Relaxed structures from a DFT study of pyridine adsorbed on Ge(100)-(2×1), with one SH and one H on each dimer, and every SH on the same side of the row

They can include metastable forms and reference structures, such as a clean host or a free molecule. Learned potentials proposed many of the starting structures, and made any amorphous part.

A slab (C5Ge56H29NS4), relaxed in r2SCAN+rVV10 with the first 32 atoms held:
95
Lattice="11.3135 0 0 0 11.3135 0 0 0 33" pbc="T T F"
H 3.677 0.849 5.008
H 9.332 0.846 5.002
H 4.809 1.98 5.006
H 10.468 1.982 5.001
H 0.847 3.673 5.001
H 6.505 3.678 5.008
H 1.982 4.81 5.002
H 7.637 4.81 5.006
H 3.675 6.502 5
H 9.333 6.506 5.008
H 4.812 7.638 5.001
H 10.465 7.64 5.005
H 0.85 9.334 5.009
H 6.503 9.33 5.001
H 1.98 10.467 5.006
H 7.641 10.466 5
Ge 2.828 0 5.938
Ge 8.485 0 5.938
Ge 0 2.828 5.938
Ge 5.657 2.828 5.938
Ge 2.828 5.657 5.938
Ge 8.485 5.657 5.938
Ge 0 8.485 5.938
Ge 5.657 8.485 5.938
Ge 1.414 1.414 7.353
Ge 7.071 1.414 7.353
Ge 4.243 4.243 7.353
Ge 9.899 4.243 7.353
Ge 1.414 7.071 7.353
Ge 7.071 7.071 7.353
Ge 4.243 9.899 7.353
Ge 9.899 9.899 7.353
Ge 11.291 0.02 8.762
Ge 8.508 2.804 8.758
Ge 2.807 2.851 8.759
Ge 0.022 5.635 8.758
Ge 5.633 5.679 8.759
Ge 2.846 8.467 8.758
Ge 8.464 8.508 8.76
Ge 5.68 11.292 8.758
Ge 4.242 1.413 10.083
Ge 7.068 4.238 10.081
Ge 9.905 7.075 10.085
Ge 1.414 9.899 10.093
Ge 4.238 7.073 10.249
Ge 9.895 1.41 10.256
Ge 1.409 4.239 10.253
Ge 7.075 9.904 10.254
Ge 8.49 5.649 11.437
Ge 2.831 0.003 11.452
Ge 5.666 2.815 11.45
Ge 0.003 8.482 11.461
Ge 11.31 2.821 11.713
Ge 2.819 5.663 11.706
Ge 5.646 8.496 11.702
Ge 8.487 11.312 11.726
Ge 1.481 1.321 13.008
Ge 6.983 1.482 13.027
Ge 4.306 4.155 12.979
Ge 9.817 4.319 12.999
Ge 7.151 7.003 12.972
Ge 1.332 7.144 13.02
Ge 9.997 9.83 13.017
Ge 4.163 9.987 13.009
Ge 6.199 5.114 14.211
Ge 5.116 0.528 14.292
Ge 3.338 2.309 14.268
Ge 7.968 3.344 14.271
Ge 10.776 6.172 14.266
Ge 9.007 7.962 14.252
Ge 2.321 8.996 14.274
Ge 0.544 10.783 14.322
H 5.481 0.156 15.738
H 8.315 3.018 15.732
H 11.119 5.756 15.702
H 2.773 8.583 15.682
H 4.823 6.594 16.06
S 0 0.229 16.331
S 2.706 2.981 16.316
S 8.386 8.639 16.302
H 3.736 3.851 16.422
S 5.717 5.636 16.374
H 7.597 7.56 16.507
H 0.356 10.386 17.034
H 10.961 7.633 17.395
C 0.676 7.746 17.727
H 1.099 5.64 17.823
N 1.104 9 17.878
C 1.483 6.642 17.972
C 2.36 9.2 18.282
C 2.785 6.855 18.401
H 2.672 10.237 18.369
H 3.442 6.016 18.602
C 3.234 8.16 18.563
H 4.244 8.372 18.891

A slab (C5Ge56H29NS4), relaxed in r2SCAN+rVV10 with the first 32 atoms held:
95
Lattice="11.3135 0 0 0 11.3135 0 0 0 33" pbc="T T F"
H 3.677 0.849 5.008
H 9.332 0.846 5.002
H 4.809 1.98 5.006
H 10.468 1.982 5.001
H 0.847 3.673 5.001
H 6.505 3.678 5.008
H 1.982 4.81 5.002
H 7.637 4.81 5.006
H 3.675 6.502 5
H 9.333 6.506 5.008
H 4.812 7.638 5.001
H 10.465 7.64 5.005
H 0.85 9.334 5.009
H 6.503 9.33 5.001
H 1.98 10.467 5.006
H 7.641 10.466 5
Ge 2.828 0 5.938
Ge 8.485 0 5.938
Ge 0 2.828 5.938
Ge 5.657 2.828 5.938
Ge 2.828 5.657 5.938
Ge 8.485 5.657 5.938
Ge 0 8.485 5.938
Ge 5.657 8.485 5.938
Ge 1.414 1.414 7.353
Ge 7.071 1.414 7.353
Ge 4.243 4.243 7.353
Ge 9.899 4.243 7.353
Ge 1.414 7.071 7.353
Ge 7.071 7.071 7.353
Ge 4.243 9.899 7.353
Ge 9.899 9.899 7.353
Ge 11.292 0.023 8.759
Ge 2.807 2.849 8.76
Ge 8.508 2.805 8.758
Ge 0.024 5.633 8.756
Ge 5.636 5.679 8.76
Ge 2.85 8.466 8.76
Ge 8.462 8.507 8.76
Ge 5.676 11.294 8.761
Ge 4.239 1.413 10.095
Ge 7.076 4.245 10.084
Ge 9.905 7.071 10.081
Ge 1.418 9.907 10.087
Ge 9.898 1.411 10.254
Ge 1.416 4.241 10.253
Ge 4.248 7.076 10.253
Ge 7.066 9.899 10.254
Ge 5.668 2.825 11.45
Ge 8.498 5.652 11.447
Ge 0.003 8.489 11.44
Ge 2.833 11.307 11.47
Ge 0 2.827 11.71
Ge 2.827 5.667 11.705
Ge 5.658 8.487 11.722
Ge 8.485 11.308 11.711
Ge 1.485 1.338 13.015
Ge 6.991 1.482 13.008
Ge 4.333 4.18 12.991
Ge 9.83 4.32 13.006
Ge 7.189 7.016 12.993
Ge 1.336 7.162 12.993
Ge 9.959 9.795 12.993
Ge 4.163 9.97 13.034
Ge 3.377 2.307 14.245
Ge 6.213 5.151 14.242
Ge 10.792 6.194 14.243
Ge 5.138 0.519 14.286
Ge 7.961 3.346 14.251
Ge 2.283 9.016 14.283
Ge 0.491 10.786 14.26
Ge 8.995 7.988 14.364
H 11.303 5.739 15.622
H 5.498 0.181 15.74
H 8.299 2.959 15.703
H 2.636 8.631 15.731
H 3.088 4.263 16.116
S 11.145 0.102 16.32
S 5.675 5.781 16.349
H 6.429 6.913 16.295
S 8.37 8.637 16.349
S 2.87 2.957 16.36
H 10.169 10.467 16.388
H 8.289 5.004 17.228
H 9.146 7.196 17.33
C 9.308 5.111 17.589
H 9.801 3.035 17.717
N 9.745 6.366 17.742
C 10.146 4.049 17.869
C 10.988 6.647 18.146
H 11.244 7.699 18.179
C 0.124 4.311 18.31
H 0.803 3.492 18.509
C 0.551 5.627 18.456
H 1.556 5.862 18.777
